MgMoN2(10-10) (P63/mmc) covered by MgGeP2(100) (I-42d)
functional: r2SCAN+rVV10
separation work: 1.46 J/m²
closest atomic contact across the interface: 2.42 Å
interface dipole potential: 1.65 eV

PbS(100) (Fm-3m) covered by CdSnP2(100) (I-42d)
functional: r2SCAN+rVV10
separation work: 0.42 J/m²
closest atomic contact across the interface: 2.13 Å
interface dipole potential: 0.89 eV

the interface of CaF2 on Si(111)
functional: r2SCAN
remark: an idealized interface; this method failed its lab check
valence band lineup (CaF2 measured from Si): -6.19 eV
conduction band lineup (CaF2 measured from Si): 1.06 eV

P63/mmc AuSn(0001) on Fm-3m K2SiF6(111)
functional: r2SCAN+rVV10
closest atomic contact across the interface: 3.08 Å
interface dipole potential: 0.80 eV